Computed values

We ran HSE06 ΔSCF on r2SCAN geometries on the Ga–F complex (Ga(Zr)–Fᵢ) in monoclinic ZrO₂ (P2₁/c) (charge -2, on the O site with 3 Zr at 2.05 to 2.16 Å, atom: F with 3 Zr at 2.17 to 2.46 Å, 7 O at 2.38 to 2.80 Å and 1 Ga at 2.69 Å, part of the defect) (remark: such values missed their lab check, which had only other elements) and found that its F 1s BE shift referenced to the fluorine-on-oxygen defect with charge +1 is -1.91 eV.
We ran PBEsol ΔSCF on r2SCAN+rVV10 geometries on an F atom (bonded to 2 Hf of the surface) of reacted BF3 (split into BF2 (on Hf and O) and F (on Hf)) on clean monoclinic HfO₂(001) surface (coverage 0.95 per nm²) (remark: not checked against measurements; the surface is metastable, as it has a lower form; other products may be lower) and found that its F 1s core-level shift (CLS) from the line of F bound to B in gas-phase BF₃ is -4.27 eV.
When an F atom (in C5HF6O2, which has no bond to the surface; bonded to C; one of 6 alike) of reacted hexafluoroacetylacetone (enol) (split into C5HF6O2 (with no bond to the surface) and H (on N)) on GaN(0001), with NH2 on three in four of the top Ga atoms and NH3 on the rest (coverage 0.95 per nm²) is calculated with PBEsol ΔSCF on r2SCAN+rVV10 geometries (remark: not checked against measurements; the slab has an unscreened polarization field; other products may be lower), the F 1s chemical shift relative to F bonded to C in gas-phase Hhfac, mean over 6 alike atoms is -2.39 eV.
When an F atom (bonded to Xe; accepting an H bond from O) of intact adsorbed XeF2 on TiO₂(001) (anatase, hydroxylated, terminal OH at 4.7 nm⁻²) (coverage 0.78 per nm²) is calculated with HSE06 ΔSCF on r2SCAN+rVV10 geometries (remark: not checked against measurements; the real surface's full reconstruction is left out; at best metastable, as a reacted form is lower; less sure, as electrons probably drifted into a level that the hole pulls down), the F 1s core-level shift (CLS) from the line of F bound to Xe in gas-phase XeF₂ is -0.54 eV.
When an F atom (in C4F6; bonded to C; F-C 1.31 Å; one of 3 alike) of reacted hexafluorobutadiene (turned into C5H3F6 (with CH3 from the slab, on Si)) on α-cristobalite SiO₂(101) surface with 2.4 OSi(CH3)3 and 2.4 OH groups per nm² (coverage 0.61 per nm²) is calculated with PBEsol ΔSCF on r2SCAN+rVV10 geometries (remark: not checked against measurements; one of several forms of this termination; other products may be lower), the core-level F 1s binding-energy shift relative to F bonded to C in gaseous C₄F₆, a mean over 6 such atoms is -1.37 eV.
We ran RPBE ΔSCF on r2SCAN+rVV10 geometries on an F atom (bonded to Ti of the surface; one of 2 alike) of the adsorbed product of the step WF5* → WF4* + F* (earlier: WF6 dissociates at its bond to F) on bare TiN(100) surface (coverage 0.86 per nm²) (remark: not checked against measurements; the product may have lower forms) and found that its ΔBE(F 1s) vs. F bonded to W in WF₆(g) (adsorbate-free surface work function Φ added) is -6.61 eV.
When an F atom (in F2Si; bonded to Si; one of 2 alike) of reacted SiF2 (turned into F2HOSi (with OH from the slab, on Si)) on (2×1)-reconstructed Si(100) surface with one Si–OH and one Si–H per dimer, all Si–OH on the same side of the row (coverage 0.85 per nm²) is calculated with r2SCAN ΔSCF on r2SCAN+rVV10 geometries (remark: not checked against measurements; the surface is metastable, as it has a lower form; other products may be lower), the F 1s core-level shift (CLS) from the line of F bound to Si in gas-phase SiF₂ is -2.47 eV, the F 1s CLS in the initial-state approximation, relative to F bonded to Si in isolated SiF₂ molecules is -0.74 eV and the final-state component ΔE_final of the F 1s shift from F bonded to Si in SiF₂ gas is -1.73 eV.